1. hexagonal Ti2IrGa3 (P6_3/mmc, No. 194): r²SCAN magnetic moment per atom 0.00 Bohr magnetons per atom
2. rhombohedral Ti3N2 (R-3c, No. 167): GGA-PBEsol magnetic moment per atom 0.00 Bohr magnetons per atom
3. orthorhombic Tb3Ni4Si4 (Immm, No. 71): r²SCAN (remark: 4f moments left out) magnetic moment per atom 0.00 Bohr magnetons per atom
4. orthorhombic MgIrIn2 (Cmcm, No. 63): r²SCAN magnetic moment per atom 0.00 Bohr magnetons per atom
5. Er5Zr3N8 (R-3m): r²SCAN (remark: 4f moments left out) magnetic moment per atom 0.00 Bohr magnetons per atom
6. tetragonal Zr3SnO8 (I-42m, No. 121): HSE magnetic moment per atom 0.00 Bohr magnetons per atom
7. ScAlO3 perovskite (Pnma, No. 62): r2SCAN0 magnetic moment per atom 0.00 Bohr magnetons per atom
8. orthorhombic LaGe (Pnma, No. 62): r²SCAN (remark: the magnetic order is undecided) magnetic moment per atom 0.00 Bohr magnetons per atom
9. hexagonal SrAlGe (P-6m2, No. 187): r²SCAN magnetic moment per atom 0.00 Bohr magnetons per atom
10. orthorhombic AgBF4 (Pnma, No. 62): r2SCAN+rVV10 magnetic moment per atom 0.00 Bohr magnetons per atom
11. orthorhombic PbUO4 (Pbcm, No. 57): r²SCAN magnetic moment per atom 0.00 Bohr magnetons per atom
12. triclinic K3Se5 (P1, No. 1): r²SCAN magnetic moment per atom 0.00 Bohr magnetons per atom
13. rhombohedral MgSb2Te4 (R-3m, No. 166): r²SCAN magnetic moment per atom 0.00 Bohr magnetons per atom
14. orthorhombic SrCd2In (Amm2, No. 38): r²SCAN magnetic moment per atom 0.00 Bohr magnetons per atom
15. orthorhombic ScInSe3 (Cmc2_1, No. 36): r2SCAN+rVV10 magnetic moment per atom 0.00 Bohr magnetons per atom
16. orthorhombic Ti2CuSi4 (Cmcm, No. 63): r²SCAN magnetic moment per atom 0.00 Bohr magnetons per atom